Formula	Space group	Case	Method	Remark	Ionization potential [eV]
Tl2SeI4	I4/mmm, no. 139	(101) slab, 17.6 Å slab	TASK	-	5.52
HfTi2SiC4	P3m1	(11-20) surface, 5.0 Å film	DFT (PBEsol)	-	3.90
Mg5ZnO6	P-4m2	(110) surface, 7.9 Å film	HSE06 hybrid DFT	-	5.99
Ga3AlSeTe5	Cm, no. 8	(010) slab, 6.2 Å slab	r²SCAN+rVV10	-	5.39
yttrium zirconium oxide Y2Zr2O7	C2/m, no. 12	(010) slab, 9.4 Å slab	r²SCAN+D3(BJ)-ATM	-	6.02
Ag2InBS4	I-4	(100) surface, 13.9 Å film	r2SCAN meta-GGA	-	5.23
strontium rhenium fluoride SrReF6	Fm-3m, no. 225	(110) slab, 9.2 Å slab	HSE06 hybrid DFT	-	5.67
calcium oxide CaO2	C2/c, no. 15	(010) slab, 7.1 Å slab	HSE06 hybrid DFT	-	5.09
ordered In0.25Al0.75P	Cm, no. 8	(010) slab, 3.9 Å slab	HISS	-	6.65
wolframite-type InTaO4	-	(001) slab, 5.2 Å slab	DFT (PBEsol)	-	6.95
zirconium titanium tin sulfide ZrTiSnS6	-	two-dimensional (2D) nanosheet	HSE06 hybrid DFT	-	7.13
Sb2OS2	Cmc21, no. 36	(100) slab, 3.9 Å slab	r2SCAN meta-GGA	doubtful: the cells may differ in a second way, such as a distortion that only some of them made, so their differences needn't come from the stated change	5.73
Sc2SbBi	Pbcm, no. 57	(010) slab, 3.6 Å slab	v2-sregTM	-	5.05
ZrO2	C2/m	(010) surface, 16.3 Å film	vdW-DF3-opt1	-	6.66
rubidium titanium selenide RbTiSe2	C2/c, no. 15	(001) slab, 5.5 Å slab	DFT (PBEsol)	-	3.75
uranium lanthanum oxide ULa2O6	P-3m1, no. 164	(11-20) slab, 5.9 Å slab	HSE06 hybrid DFT	-	6.29
CsHgBrI2	P21/m, no. 11	(110) slab, 10.2 Å slab	HSE06 hybrid DFT	-	7.05
TiSn3S2Se6	-	tellurium incorporated on the sulfur sublattice (next to 2 Sn and 1 Ti) in a sheet, 25% Te substitution	WC	doubtful	5.80
Lu2TiO5	Cmcm	(001) surface, 5.1 Å film	r²SCAN+D3(BJ)-ATM	-	4.44
InGaS2Se	Cmc21, no. 36	two-dimensional (2D) nanosheet, 3-layer	rVV10	-	6.37
InGa5TeSe5	-	two-dimensional (2D) nanosheet	HSE06 hybrid DFT	doubtful	6.12
ZrSHBr	-	two-dimensional (2D) nanosheet	HSE06 hybrid DFT	doubtful	7.31
calcium cobalt fluoride CaCoF4	I41/a, no. 88	(001) slab, 8.2 Å slab	r2SCAN meta-GGA	-	5.77
Ba2NF	R-3m, no. 166	(10-10) slab, 3.4 Å slab	HSE06 hybrid DFT	-	1.71